We ran LAK on r2SCAN geometries on the nearest metal to an H on metal at an O vacancy holding one H (charge +1) in low-density non-crystalline InGaZnO4 (mass density 4.75 g/cm³) (remark: such values missed their lab check; a learned potential made the glass; some sites include a lasting rearrangement of the glass) and found that its arithmetic mean of the unsigned ⁷¹Ga quadrupole couplings C_Q (eQV_zz/h) at 12 such gallium sites is 16.5 MHz, its smallest magnitude of the ⁷¹Ga quadrupole coupling constant C_Q over 12 sites where the metal is Ga is 8.1 MHz, its max abs(C_Q) of ⁷¹Ga for 12 sites with Ga as that atom is 22.1 MHz and its standard deviation (1σ) of the magnitude of the ⁷¹Ga quadrupolar coupling constant C_Q over 12 sites where that atom is Ga is 4.2 MHz.